Task: estimate the r²SCAN result for Ag2Ga3Al6 (R-3m).
Answer: ε2 at 0.5 eV excluding the intraband (Drude) term 175, ε2 at 0.75 eV excluding the intraband (Drude) term 140, ε2 at 1 eV excluding the intraband (Drude) term 102, ε2 at 1.25 eV excluding the intraband (Drude) term 71, ε2 at 1.5 eV excluding the intraband (Drude) term 58 and ε2 at 2 eV excluding the intraband (Drude) term 22

Task: estimate the r²SCAN result for tetragonal ordered Hf0.5Ti0.5CuGe2 (P4mm, no. 99).
Answer: ε2 at 3 eV excluding the intraband (Drude) term 18 and ε2 at 5 eV excluding the intraband (Drude) term 11

Task: estimate the r²SCAN result for hexagonal Hf3Ir2Ga3 (P-62m, no. 189).
Answer: ε2 at 0.5 eV excluding the intraband (Drude) term 59, ε2 at 0.75 eV excluding the intraband (Drude) term 58, ε2 at 1 eV excluding the intraband (Drude) term 58, ε2 at 1.25 eV excluding the intraband (Drude) term 49, ε2 at 1.5 eV excluding the intraband (Drude) term 36 and ε2 at 2 eV excluding the intraband (Drude) term 22

Q: What does r²SCAN give for Ir5BeGa4 (P4/mmm)?
A: The ε2 at 0.5 eV excluding the intraband (Drude) term is 35, the ε2 at 0.75 eV excluding the intraband (Drude) term is 17, the ε2 at 1 eV excluding the intraband (Drude) term is 16, the ε2 at 1.25 eV excluding the intraband (Drude) term is 21, the ε2 at 1.5 eV excluding the intraband (Drude) term is 20 and the ε2 at 2 eV excluding the intraband (Drude) term is 16.